Q: What does r2SCAN+rVV10 give for As$_2$La$_4$SnTe (P2/m)?
A: The La 5d projected DOS at the Fermi level (states/eV per La atom) is 0.24, the La 4f projected DOS at the Fermi level (states/eV per La atom) is 0.036, the Sn 5s projected DOS at the Fermi level (states/eV per Sn atom) is 0.001, the Sn 5p projected DOS at the Fermi level (states/eV per Sn atom) is 0.51, the As 4s projected DOS at the Fermi level (states/eV per As atom) is 0.001 and the As 4p projected DOS at the Fermi level (states/eV per As atom) is 0.059.

Q: What does r2SCAN+rVV10 give for Ba$_3$O$_7$Ta$_2$ (Cmmm)?
A: The Ba 5d projected DOS at the Fermi level (states/eV per Ba atom) is 0.29, the Ta 5d projected DOS at the Fermi level (states/eV per Ta atom) is 1.36 and the O 2p projected DOS at the Fermi level (states/eV per O atom) is 0.075.

Task: estimate the r2SCAN meta-GGA result for CuIr$_5$Zr$_6$ (Immm).
Answer: Zr 4d projected DOS at the Fermi level (states/eV per Zr atom) 0.83, Ir 5d projected DOS at the Fermi level (states/eV per Ir atom) 0.69 and Cu 3d projected DOS at the Fermi level (states/eV per Cu atom) 0.081

Task: estimate the r2SCAN+rVV10 result for BiSn$_3$Te$_4$Y$_8$ (R$\bar{3}$m).
Answer: Y 4d projected DOS at the Fermi level (states/eV per Y atom) 0.28, Sn 5s projected DOS at the Fermi level (states/eV per Sn atom) 0.001, Sn 5p projected DOS at the Fermi level (states/eV per Sn atom) 0.11, Bi 6s projected DOS at the Fermi level (states/eV per Bi atom) 0.001, Bi 6p projected DOS at the Fermi level (states/eV per Bi atom) 0.057 and Te 5s projected DOS at the Fermi level (states/eV per Te atom) 0.001

Q: What does r2SCAN+rVV10 give for BaP$_{15}$ (P$\bar{1}$)?
A: The Ba 5d projected DOS at the Fermi level (states/eV per Ba atom) is 0.53 and the P 3p projected DOS at the Fermi level (states/eV per P atom) is 0.21.

Task: estimate the r2SCAN meta-GGA result for Gd4Cu2O (I4/mmm).
Answer: Gd 5d projected DOS at the Fermi level (states/eV per Gd atom) 1.15, Gd 4f projected DOS at the Fermi level (states/eV per Gd atom) 0.056, Cu 3d projected DOS at the Fermi level (states/eV per Cu atom) 0.080 and O 2p projected DOS at the Fermi level (states/eV per O atom) 0.032

Q: What does r2SCAN meta-GGA give for CoSc$_2$ (C2/m)?
A: The Sc 3d projected DOS at the Fermi level (states/eV per Sc atom) is 0.61 and the Co 3d projected DOS at the Fermi level (states/eV per Co atom) is 0.21.

Q: What does r2SCAN meta-GGA give for Ag$_2$Ga$_4$Zr$_3$ (C2/m)?
A: The Zr 4d projected DOS at the Fermi level (states/eV per Zr atom) is 0.90, the Ag 4d projected DOS at the Fermi level (states/eV per Ag atom) is 0.085, the Ga 4s projected DOS at the Fermi level (states/eV per Ga atom) is 0.008 and the Ga 4p projected DOS at the Fermi level (states/eV per Ga atom) is 0.19.

Q: What does r2SCAN+rVV10 give for InS$_4$Y$_8$ (I4/m)?
A: The Y 4d projected DOS at the Fermi level (states/eV per Y atom) is 0.61, the In 5s projected DOS at the Fermi level (states/eV per In atom) is 0.015, the In 5p projected DOS at the Fermi level (states/eV per In atom) is 0.18 and the S 3p projected DOS at the Fermi level (states/eV per S atom) is 0.052.

Q: What does r2SCAN meta-GGA give for GaMg$_2$Ni$_3$ (P6$_3$/mmc)?
A: The Ni 3d projected DOS at the Fermi level (states/eV per Ni atom) is 0.52, the Ga 4s projected DOS at the Fermi level (states/eV per Ga atom) is 0.12 and the Ga 4p projected DOS at the Fermi level (states/eV per Ga atom) is 0.36.

Task: estimate the r2SCAN meta-GGA result for Mg$_3$Rh$_2$Zr (Amm2).
Answer: Zr 4d projected DOS at the Fermi level (states/eV per Zr atom) 0.71 and Rh 4d projected DOS at the Fermi level (states/eV per Rh atom) 0.36

Q: What does r2SCAN meta-GGA give for Ca$_2$Ir$_3$Si$_4$Zn (P$\bar{4}$m2)?
A: The Ca 3d projected DOS at the Fermi level (states/eV per Ca atom) is 0.42, the Ir 5d projected DOS at the Fermi level (states/eV per Ir atom) is 0.56, the Zn 3d projected DOS at the Fermi level (states/eV per Zn atom) is 0.021 and the Si 3p projected DOS at the Fermi level (states/eV per Si atom) is 0.44.

Task: estimate the r2SCAN meta-GGA result for La3Ge4Si2 (C2/m).
Answer: La 5d projected DOS at the Fermi level (states/eV per La atom) 0.50, La 4f projected DOS at the Fermi level (states/eV per La atom) 0.19, Ge 4s projected DOS at the Fermi level (states/eV per Ge atom) 0.14, Ge 4p projected DOS at the Fermi level (states/eV per Ge atom) 0.37 and Si 3p projected DOS at the Fermi level (states/eV per Si atom) 0.36

Q: What does r2SCAN meta-GGA give for Au$_3$Lu (Pmmn)?
A: The Lu 5d projected DOS at the Fermi level (states/eV per Lu atom) is 0.56, the Lu 4f projected DOS at the Fermi level (states/eV per Lu atom) is 0.001 and the Au 5d projected DOS at the Fermi level (states/eV per Au atom) is 0.059.

Task: estimate the r2SCAN meta-GGA result for LaSc$_3$Y (C2/m).
Answer: La 5d projected DOS at the Fermi level (states/eV per La atom) 1.10, La 4f projected DOS at the Fermi level (states/eV per La atom) 0.19, Y 4d projected DOS at the Fermi level (states/eV per Y atom) 0.99 and Sc 3d projected DOS at the Fermi level (states/eV per Sc atom) 1.33

Task: estimate the r2SCAN meta-GGA result for AsCr$_2$ (P$\bar{6}$2m).
Answer: Cr 3d projected DOS at the Fermi level (states/eV per Cr atom) 0.47, As 4s projected DOS at the Fermi level (states/eV per As atom) 0.031 and As 4p projected DOS at the Fermi level (states/eV per As atom) 0.15

Task: estimate the r2SCAN meta-GGA result for ScYZn$_3$ (C2/m).
Answer: Y 4d projected DOS at the Fermi level (states/eV per Y atom) 0.61, Sc 3d projected DOS at the Fermi level (states/eV per Sc atom) 0.83 and Zn 3d projected DOS at the Fermi level (states/eV per Zn atom) 0.010

Task: estimate the r2SCAN meta-GGA result for La2AgIn3 (Cm).
Answer: La 5d projected DOS at the Fermi level (states/eV per La atom) 1.12, La 4f projected DOS at the Fermi level (states/eV per La atom) 0.084, Ag 4d projected DOS at the Fermi level (states/eV per Ag atom) 0.050, In 5s projected DOS at the Fermi level (states/eV per In atom) 0.026 and In 5p projected DOS at the Fermi level (states/eV per In atom) 0.31

Task: estimate the r2SCAN meta-GGA result for Ag$_2$GeLi (Fm$\bar{3}$m).
Answer: Ag 4d projected DOS at the Fermi level (states/eV per Ag atom) 0.064, Ge 4s projected DOS at the Fermi level (states/eV per Ge atom) 0.060 and Ge 4p projected DOS at the Fermi level (states/eV per Ge atom) 0.57

Task: estimate the r2SCAN meta-GGA result for AlCrV (P3m1).
Answer: V 3d projected DOS at the Fermi level (states/eV per V atom) 0.58, Cr 3d projected DOS at the Fermi level (states/eV per Cr atom) 0.44 and Al 3p projected DOS at the Fermi level (states/eV per Al atom) 0.085

Task: estimate the r2SCAN meta-GGA result for Pd2CuAg3 (P-1).
Answer: Pd 4d projected DOS at the Fermi level (states/eV per Pd atom) 0.34, Cu 3d projected DOS at the Fermi level (states/eV per Cu atom) 0.10 and Ag 4d projected DOS at the Fermi level (states/eV per Ag atom) 0.044

Task: estimate the r2SCAN meta-GGA result for Au$_5$Ba$_2$Zn$_5$ (Amm2).
Answer: Ba 5d projected DOS at the Fermi level (states/eV per Ba atom) 0.83, Au 5d projected DOS at the Fermi level (states/eV per Au atom) 0.057 and Zn 3d projected DOS at the Fermi level (states/eV per Zn atom) 0.007

Task: estimate the r2SCAN meta-GGA result for Mg$_2$Si$_2$Zn (P$\bar{1}$).
Answer: Zn 3d projected DOS at the Fermi level (states/eV per Zn atom) 0.009 and Si 3p projected DOS at the Fermi level (states/eV per Si atom) 0.20

Q: What does r2SCAN meta-GGA give for Fe$_2$GeMn (F$\bar{4}$3m)?
A: The Fe 3d projected DOS at the Fermi level (states/eV per Fe atom) is 0.56, the Mn 3d projected DOS at the Fermi level (states/eV per Mn atom) is 0.59, the Ge 4s projected DOS at the Fermi level (states/eV per Ge atom) is 0.050 and the Ge 4p projected DOS at the Fermi level (states/eV per Ge atom) is 0.25.

Task: estimate the r2SCAN meta-GGA result for AgAu5 (Cmmm).
Answer: Ag 4d projected DOS at the Fermi level (states/eV per Ag atom) 0.043 and Au 5d projected DOS at the Fermi level (states/eV per Au atom) 0.081

Task: estimate the r2SCAN meta-GGA result for Y2MgCu2 (Cmmm).
Answer: Y 4d projected DOS at the Fermi level (states/eV per Y atom) 1.17 and Cu 3d projected DOS at the Fermi level (states/eV per Cu atom) 0.059

Q: What does r2SCAN+rVV10 give for GeLa$_4$Sb$_2$ (I$\bar{4}$2d)?
A: The La 5d projected DOS at the Fermi level (states/eV per La atom) is 1.30, the La 4f projected DOS at the Fermi level (states/eV per La atom) is 0.11, the Ge 4s projected DOS at the Fermi level (states/eV per Ge atom) is 0.010, the Ge 4p projected DOS at the Fermi level (states/eV per Ge atom) is 0.18, the Sb 5s projected DOS at the Fermi level (states/eV per Sb atom) is 0.009 and the Sb 5p projected DOS at the Fermi level (states/eV per Sb atom) is 0.13.

Q: What does r2SCAN+rVV10 give for La3AlO (Pm-3m)?
A: The La 5d projected DOS at the Fermi level (states/eV per La atom) is 0.64, the La 4f projected DOS at the Fermi level (states/eV per La atom) is 0.093, the Al 3p projected DOS at the Fermi level (states/eV per Al atom) is 0.068 and the O 2p projected DOS at the Fermi level (states/eV per O atom) is 0.025.

Task: estimate the r2SCAN meta-GGA result for Ni5RuAl6 (Cmmm).
Answer: Ni 3d projected DOS at the Fermi level (states/eV per Ni atom) 0.52, Ru 4d projected DOS at the Fermi level (states/eV per Ru atom) 0.71 and Al 3p projected DOS at the Fermi level (states/eV per Al atom) 0.23

Q: What does r2SCAN+rVV10 give for Ag$_2$GaSnTe$_4$ (Fmm2)?
A: The Te 5p projected DOS at the Fermi level (states/eV per Te atom) is 0.28.

Task: estimate the r2SCAN meta-GGA result for Hf2Pt3Zn2 (C2/m).
Answer: Hf 5d projected DOS at the Fermi level (states/eV per Hf atom) 0.47, Pt 5d projected DOS at the Fermi level (states/eV per Pt atom) 0.17 and Zn 3d projected DOS at the Fermi level (states/eV per Zn atom) 0.004

Q: What does r2SCAN meta-GGA give for ordered Mn$_3$Ge$_{0.5}$Si$_{0.5}$ (P4/mmm)?
A: The Mn 3d projected DOS at the Fermi level (states/eV per Mn atom) is 0.52, the Ge 4s projected DOS at the Fermi level (states/eV per Ge atom) is 0.015, the Ge 4p projected DOS at the Fermi level (states/eV per Ge atom) is 0.16 and the Si 3p projected DOS at the Fermi level (states/eV per Si atom) is 0.17.